Simulation summary

Within r2SCAN meta-GGA, K3Tl3RuO8 in C2/m is found to have a density of electronic states at εF of 0.11 per eV per atom.